Computed values

formula, space group, system, functional, remark, result
BaNiO2, -, "(100) film, about 14 Å thick, with Se for the outermost O", PBEsol, -, density of states within about 0.2 eV of the Fermi level 0.295 states/eV per atom; spin polarisation near the Fermi level 11.76 %; largest spin moment on one atom 0.187 μB
Cu₂GaNi₃ (100) surface, No. 65, 7.3 Å film, LDA, -, density of states within about 0.2 eV of the Fermi level 0.747 states/eV per atom
Co₂ScTi, No. 225, -, PBEsol, -, density of states within about 0.2 eV of the Fermi level 0.703 states/eV per atom; mean Fermi velocity 3.383 10⁵ m/s; spin polarisation near the Fermi level 23.57 %; shear modulus (Hill average) 63.29 GPa; Young's modulus (Hill average) 166.3 GPa; elastic constant C11 247.1 GPa
Au₄InPd, No. 12, -, LDA, -, density of states within about 0.2 eV of the Fermi level 0.304 states/eV per atom
AsBaPd, -, "(11-20)-cut slab, about 9 Å thick, with Pt for the outermost Pd", PBEsol, -, density of states within about 0.2 eV of the Fermi level 0.826 states/eV per atom
IPtSr₂ (010) surface, No. 11, 8.9 Å film, PBEsol, -, density of states within about 0.2 eV of the Fermi level 0.458 states/eV per atom
ordered W₀.₆₂₅Mo₀.₃₇₅ (10-10) surface, No. 155, 10.2 Å film, r2SCAN, -, density of states within about 0.2 eV of the Fermi level 0.783 states/eV per atom
Fe4Ir, -, "(110) film, about 9 Å thick ({310} on the underlying cubic axes), with Ru for the outermost Fe", GAM, -, density of states within about 0.2 eV of the Fermi level 0.882 states/eV per atom; spin polarisation near the Fermi level -19.40 %; largest spin moment on one atom 3.051 μB
GeSY, No. 129, -, PBEsol, -, density of states within about 0.2 eV of the Fermi level 0.335 states/eV per atom; shear modulus (Hill average) 56.26 GPa; Young's modulus (Hill average) 139.1 GPa; elastic constant C11 181.5 GPa; elastic constant C12 61.90 GPa; elastic constant C13 39.09 GPa
N₅Nb₂Zr₃ (100) surface, No. 12, 4.6 Å film, r²SCAN+D3(BJ)-ATM+SOC, -, density of states within about 0.2 eV of the Fermi level 0.636 states/eV per atom
Pd₄Te (001) surface, No. 114, 8.6 Å film, rVV10, -, density of states within about 0.2 eV of the Fermi level 0.825 states/eV per atom
Ca₅GaZn₄ (101) surface, No. 123, 3.5 Å film, PBEsol, doubtful, density of states within about 0.2 eV of the Fermi level 1.043 states/eV per atom